DFT results

Q: What does DFT (r2SCAN) give for BaAg2SnSe2STe in #1 (remark: doubtful: it includes the strain energy of another functional's geometry)?
A: The BaAg2SnSe3Te–BaAg2SnS3Te mixing energy (P1 endmembers as reference) is 3.145 meV/atom.